Calculated properties

MoRh3Zn2 (110) (No. 123), 4.0 Å thick film / optB88-vdW / electron work function: 4.49 eV
Fe5Co3Pd2 (101) (No. 123), 10.8 Å thick film / DFT (r2SCAN) / electron work function: 4.08 eV
LaRhP (110) (No. 109), 5.8 Å thick film / optB88-vdW / electron work function: 3.58 eV
NaNiO2 (100) (No. 59), 8.4 Å thick film / r2SCAN+rVV10 / electron work function: 4.23 eV
Y5PtAu4 (P4/mmm), (110) surface, 10.0 Å film / r2SCAN+SOC / electron work function: 3.30 eV
Rh2ZnB (110) (No. 63), 8.4 Å thick film / HISS / electron work function: 4.08 eV
ordered HfZr0.5Ti0.5N (010) (No. 38), 7.5 Å thick film / DFT (r2SCAN) / electron work function: 3.57 eV
Pd2Bi (10-10) (No. 189), 6.7 Å thick film / hybrid DFT (HSE06) (remark: doubtful: the k-mesh, or the interpolation on it, may be too coarse) / electron work function: 4.34 eV
HfCu2Si2 (I4/mmm), (100) surface, 7.4 Å film / HLE17 / electron work function: 5.17 eV
Zr3Rh2NiGa3 (10-10) (No. 189), 12.3 Å thick film / BEEF-vdW / electron work function: 3.99 eV
Cr3Pd2 (I4/mmm), (110) surface, 7.8 Å film / MS-B86bl (remark: doubtful: the cells may be in different spin or electronic states, so their differences needn't come from the stated change) / electron work function: 4.66 eV
HfCuGeSi (100) (No. 129), 11.1 Å thick film / TASK / electron work function: 4.18 eV
AuGa, (10-10)-oriented film, thickness ~10 Å, Si replacing the outermost Ga atoms / DFT (PBEsol) / electron work function: 4.72 eV
Hf2TiTe6 (No. 148), nanosheet, 2 ML / r2SCAN+D3(BJ) (remark: doubtful) / electron work function: 4.88 eV
NbMnAs (10-10) (No. 189), 16.7 Å thick film / DFT (r2SCAN) (remark: not the ground state; doubtful) / electron work function: 4.06 eV
FeRhAl2 (110) (No. 123), 8.2 Å thick film / DFT (r2SCAN) / electron work function: 4.62 eV